Calculated properties

Cd2SSe in P-4m2
functional: DFT-r2SCAN
volume: 27 Å³ per atom

YNi3Si2 in Cmmm
functional: DFT-r2SCAN
volume: 14 Å³ per atom

Mg2Be3STe4 in R3m
functional: DFT-PBEsol
volume: 24 Å³ per atom

ordered RbCl0.25Br0.75 in Pm-3m, -1.2% uniaxial strain along [110]
functional: DFT-HSE06
volume: 41 Å³ per atom

Nb8TaW3 in C2/m
functional: TM
volume: 17 Å³ per atom

HfFe4Au in F-43m
functional: SCAN+rVV10
volume: 13 Å³ per atom

ordered Mg0.2Cd0.4Zn0.4O in R3m, -1% biaxial strain in the (10-10) plane
functional: r²SCAN+rVV10
volume: 13 Å³ per atom

NaAu3TiS4 in P-43m
functional: LAK
volume: 24 Å³ per atom

ReFe2Ni in P4/mmm, at 2.5 GPa
functional: WC
remark: doubtful: it relaxed to a cell whose proportions differ from the given one's by over 8%
volume: 11 Å³ per atom

MgCd2Zn3Se6 in Cm
functional: MACE-MPA-0+D3(BJ) (machine-learned potential)
volume: 25 Å³ per atom

Hg3SSeTe in Cm
functional: DFT-HSE06
volume: 30 Å³ per atom

ordered Cs0.5Rb0.5NaS in P4mm
functional: DFT-HSE06
volume: 29 Å³ per atom